Calculated properties

crystal; case; method; result
gaseous GaH(OH2)⁺; doublet, cation of: aquahydridogallium; ωB97X-D3(BJ); "Ga–H distance (center to ligand) 1.587 Å; gallium–oxygen distance 2.056 Å; θ(H–Ga–O) 102 degrees"
gas-phase ligand exchange between Ga(CH₃)₃ and BH₃ to form GaH(CH₃)₂ and BH₂CH₃; -; ωB97X-D3(BJ); "Ga-H distance (new bond, first product) 1.58 Å; Mayer bond order (MBO) of the newly formed Ga–H bond in the first product 0.94; Hirshfeld atomic charge of gallium in product 1 0.47 e; length of the newly formed B–C bond in the second product 1.56 Å; MBO(B–C) for the new bond in the second product 1.16; Hirshfeld (stockholder) charge on the second product's B atom 0.18 e"
gas-phase ligand exchange between Ga(CH₃)₃ and SiH₂Cl₂ to form GaH(CH₃)₂ and SiHCl₂CH₃; -; ωB97X-D3(BJ); "Ga-H distance (new bond, first product) 1.58 Å; Mayer bond order (MBO) of the newly formed Ga–H bond in the first product 0.94; Hirshfeld atomic charge of gallium in product 1 0.47 e; length of the newly formed Si–C bond in the second product 1.85 Å; MBO(Si–C) for the new bond in the second product 1.15; Hirshfeld (stockholder) charge on the second product's Si atom 0.36 e"
gaseous [GaH2(NMe2)]2; -; PBE0-D3(BJ); "Ga-H bond distance, center to ligand 1.556 Å; Ga-N bond distance, center to ligand 2.018 Å; IAO atomic charge at the Ga center 0.52 e; Bader charge of the central Ga atom 1.36 e; through-space distance between the two central atoms 2.888 Å"
gaseous GaH2(NEtMe)⁺; doublet, cation of: (ethylmethylamido)dihydridogallium; ωB97X-D3(BJ); "Ga–H distance (center to ligand) 1.540 Å; gallium–nitrogen distance 1.995 Å; ∠H–Ga–H 141 degrees; smallest H–Ga–N bond angle 109 degrees; largest angle subtended at Ga by H and N 110 degrees"